Simulation summary

V3NbC2N2 in No. 25, lattice parameters set to NbW3C2N2 values
functional: DFT-r2SCAN
average DOS within approximately ±0.2 eV of the Fermi level: 0.812 states/eV per atom

Hf5C2N3 in R-3m
functional: DFT-PBEsol
average DOS within approximately ±0.2 eV of the Fermi level: 0.220 states/eV per atom

ω-Ti
functional: TPSS
average DOS within approximately ±0.2 eV of the Fermi level: 0.888 states/eV per atom
mean magnitude of the group velocity on the Fermi surface: 2.270 10⁵ m/s

rock salt BiSc, ε_[111] = +0.5%, uniaxial
functional: DFT-PBE
average DOS within approximately ±0.2 eV of the Fermi level: 0.196 states/eV per atom
mean magnitude of the group velocity on the Fermi surface: 6.434 10⁵ m/s
energy difference ΔE with respect to the unstrained lattice: 0.125 meV atom⁻¹
uniaxial stress (tension positive): 0.283 GPa

V2CN in No. 123, -0.8% isotropic strain within the (110) plane
functional: DFT-r2SCAN
average DOS within approximately ±0.2 eV of the Fermi level: 0.629 states/eV per atom
mean magnitude of the group velocity on the Fermi surface: 4.773 10⁵ m/s
energy difference ΔE with respect to the unstrained lattice: 2.730 meV atom⁻¹
average in-plane normal stress (+ tensile, − compressive): -6.359 GPa

Heusler InCu2Y
functional: DFT-r2SCAN
average DOS within approximately ±0.2 eV of the Fermi level: 0.319 states/eV per atom
mean magnitude of the group velocity on the Fermi surface: 7.215 10⁵ m/s
isotropic shear modulus μ (Hill approximation): 41.68 GPa
Young's modulus E in the Hill approximation: 108.9 GPa
elastic tensor component C11: 140.3 GPa
elastic tensor component C12: 70.90 GPa

SrCd in Pm-3m
functional: DFT-r2SCAN
average DOS within approximately ±0.2 eV of the Fermi level: 0.708 states/eV per atom
mean magnitude of the group velocity on the Fermi surface: 6.185 10⁵ m/s

θ-TaN in P-6m2
functional: vdW-DF-cx
average DOS within approximately ±0.2 eV of the Fermi level: 0.035 states/eV per atom

CuCdGaO3 in P3m1
functional: r2SCAN+D4
remark: doubtful: the average over energy may be far from the value at the Fermi level itself, and can even change the other way
average DOS within approximately ±0.2 eV of the Fermi level: 0.610 states/eV per atom

Mo2ReS3Se3, sheet, +2% biaxial strain in its plane
functional: WC
average DOS within approximately ±0.2 eV of the Fermi level: 0.407 states/eV per atom

B2 CoTi in No. 221, uniaxial [111] strain of -2.25%, laterally clamped
functional: LDA (VWN)
average DOS within approximately ±0.2 eV of the Fermi level: 1.359 states/eV per atom
mean magnitude of the group velocity on the Fermi surface: 3.243 10⁵ m/s
max. atomic spin moment ms: 0.000 μB

RbBi2 in Fd-3m, +2% biaxial strain in the (001) plane
functional: DFT-PBE
remark: doubtful: the k-mesh, or the interpolation on it, may be too coarse
average DOS within approximately ±0.2 eV of the Fermi level: 0.662 states/eV per atom

CrNb2HfC4 in No. 160
functional: LAK
remark: doubtful: the run may have ended in a false, metastable or unconverged electronic or spin state
average DOS within approximately ±0.2 eV of the Fermi level: 0.611 states/eV per atom
DOS spin polarization near EF: -5.94 %
max. atomic spin moment ms: 0.265 μB

tetragonal Al3Zr, 2.5 GPa
functional: DFT (LDA)
average DOS within approximately ±0.2 eV of the Fermi level: 0.259 states/eV per atom

Al2Ru3Cu in No. 164, lattice parameters set to NbRu3Al2 values
functional: DFT-PBE
average DOS within approximately ±0.2 eV of the Fermi level: 1.244 states/eV per atom
polarization-averaged intraband plasma energy: 4.448 eV
free-carrier plasma energy in the ab plane: 4.695 eV
unscreened plasma frequency along c: 3.907 eV
ρ × λ (directional average): 7.824 10⁻¹⁶ Ω m²
ρλ figure of merit for basal-plane transport: 7.153 10⁻¹⁶ Ω m²

Au3Cu in Pm-3m, +2% uniaxial strain along [001], other dimensions held
functional: DFT-r2SCAN
remark: doubtful
average DOS within approximately ±0.2 eV of the Fermi level: 0.321 states/eV per atom